DFT results

Calculations on a (10-10)-oriented film of intermetallic PrCd2 (about 9 Å thick) with MGGAC yield a workfunction of 4.24 eV.
Calculations on the (110) surface of Hf5TiRh4 (P4/mmm) (9.2 Å film) with r²SCAN+SOC yield a workfunction of 4.01 eV.
With mBEEF, we obtain for a (100) film of YNi2Zn4 (about 10 Å thick (on the ordered crystal's own axes), with Hg for the outermost Zn) a workfunction of 4.51 eV.
Calculations on a sheet of HfPtSe3Te (C2/m) (2 layers) with MS-B86bl yield a workfunction of 4.50 eV.
With HSE, we obtain for the (10-10) intermetallic SrIn5 surface (P6/mmm) (17.9 Å film) a workfunction of 4.01 eV.
With HSE, we obtain for a (10-10) film of Hf6Sb2As (about 13 Å thick (on the ordered crystal's own axes)) a workfunction of 4.01 eV.
Calculations on the (110) surface of ZrAuGa (F-43m) (8.8 Å film) with HSE yield a workfunction of 3.90 eV.
With HSEsol, we obtain for the (100) intermetallic SrRhGa3 surface (I4mm) (8.7 Å film) a workfunction of 3.39 eV.
Calculations on a sheet of Nb5Se2 (I4/mmm) (1 layer) with r²SCAN yield a workfunction of 4.09 eV.
Calculations on a (110)-oriented surface of YbCeSe3 (ytterbium cerium selenide) (Cmcm) (15.2 Å film) with r²SCAN yield a workfunction of 5.09 eV.
Calculations on the (100) intermetallic Ag8In surface (I4/mmm) (8.7 Å film) with HSE yield a workfunction of 4.14 eV.
With r²SCAN, we obtain for the (010) intermetallic La2PdCu surface (Amm2) (5.9 Å film) a workfunction of 3.18 eV.
With HSE, we obtain for a neutral P-on-Ge antisite in a sheet of GeP (48-atom cell) a workfunction of 4.10 eV.
With r²SCAN+rVV10, we obtain for the (10-10) intermetallic Sr2Mg6Sn3 surface (P-62m) (22.4 Å film) a workfunction of 3.43 eV.
Calculations on the (10-10) intermetallic Pd5Ni surface (R32) (8.1 Å film) with GAM yield a workfunction of 4.55 eV.
With HSE, we obtain for the (10-10) intermetallic ScAuIn surface (P63/mmc) (16.5 Å film) a workfunction of 2.99 eV.
Calculations on the (110) intermetallic Y3AgZn2 surface (P4/mmm) (10.0 Å film) with r²SCAN+SOC yield a workfunction of 3.47 eV.
Calculations on the (110) intermetallic Ti2Mo6Al surface (C2/m) (8.3 Å film) with r²SCAN+rVV10 yield a workfunction of 4.13 eV.
Calculations on the (100) surface of YAu3Ga2 (C2/m) (15.2 Å film) with GGA-PBEsol yield a workfunction of 4.55 eV.
Calculations on the (100) intermetallic Rh2AgGa2 surface (P4/mbm) (14.2 Å film) with LDA yield a workfunction of 4.79 eV.
With HSE, we obtain for the (10-10) surface of La3Te2S (P-3m1) (11.2 Å film) a workfunction of 3.18 eV.
With r²SCAN, we obtain for a (110)-oriented film of intermetallic Ca3Pd2Au (about 7 Å thick, with Cu for the outermost Au) a workfunction of 3.10 eV.
Calculations on a (0001)-oriented surface of Pd3S2 (palladium sulfide) (R32) (10.3 Å film) with r²SCAN yield a workfunction of 5.50 eV.
With HSE, we obtain for the (100) intermetallic MoRu2Ni surface (Imm2) (6.8 Å film) a workfunction of 4.40 eV.